| compound | system | method | remark | result |
|---|---|---|---|---|
| loss of one H atom from adsorbed CH2CCH(CH2)O to the Ir(100) surface, leaving CH2CH(O)CCH* and H* | - | harmonic transition-state theory on rev-vdW-DF2 | this method missed its lab check on barriers | log₁₀ of the forward rate constant kf (s⁻¹) at 200 °C 10.8; log₁₀ of the forward rate constant kf (s⁻¹) at 300 °C 11.2; log₁₀ of the forward rate constant kf (s⁻¹) at 400 °C 11.5; log10 of the backward rate constant in site⁻¹ s⁻¹ at 300 °C and unit coverages 7.3 |
| adsorbed HCOOH → adsorbed CHOH + adsorbed O on Ru(0001) bearing 3.1 Me-amd ligands per nm² | 1.59 nm² cell, Me-amd: N,N'-dimethylacetamidinate | harmonic transition-state theory on r²SCAN+rVV10//rev-vdW-DF2 | the same calculation in rev-vdW-DF2 missed its lab check on clean surfaces' barriers | log₁₀ of the forward rate constant kf (s⁻¹) at 200 °C 3.5; log₁₀ of the forward rate constant kf (s⁻¹) at 300 °C 4.9; log₁₀ of the forward rate constant kf (s⁻¹) at 400 °C 6.0; log10 of the reactive sticking coefficient at 300 °C, neglecting site blocking by the layer -6.4 |
| reaction Rh(CH2CHCH2)3* + O* → Rh(CH2CHCH2)2* + CH2CH(CH2)O* on the Rh(100) surface | - | harmonic transition-state theory on RPBE//rev-vdW-DF2 | a bond is so stretched that an adsorbate may be little more than its pieces; the barrier may be far too high, as the path may not begin at the reactant's lowest pose; the path may not begin at the reactant's pose; DFT didn't follow the whole path | log10(kf/s⁻¹) at 200 °C, per site at unit coverages -0.4; log10(kf/s⁻¹) at 300 °C, per site at unit coverages 1.8; log10(kf/s⁻¹) at 400 °C, per site at unit coverages 3.3 |
| loss of one Br atom from adsorbed SiHBr to the Mo(321) surface, leaving SiH* and Br* | - | harmonic transition-state theory on optB88-vdW//rev-vdW-DF2 | the same calculation in rev-vdW-DF2 missed its lab check on barriers; no saddle, as the path falls straight to the products | log₁₀ of the forward rate constant kf (s⁻¹) at 200 °C 11.0; log10 of the backward rate constant in site⁻¹ s⁻¹ at 300 °C and unit coverages 0.6 |